First-principles data

K2PbMnS4 (I222) by r²SCAN -> calculated density 3.72 g/cm^3, energy relative to competing phases 116 meV/atom, cohesive energy 3.37 eV/atom